First-principles data

Q: What does PET-OMAD-S (machine-learned potential) give for intermetallic Mg6LuSc in P-6m2, #187?
A: The minimum optical phonon frequency ω_min at the Γ point (imaginary modes negative) is 75.53 cm^-1.

Task: estimate the SevenNet-l3i5 (machine-learned potential) result for Ga3Al3As5Sb in P3m1, #156.
Answer: minimum optical phonon frequency ω_min at the Γ point (imaginary modes negative) 35.99 cm^-1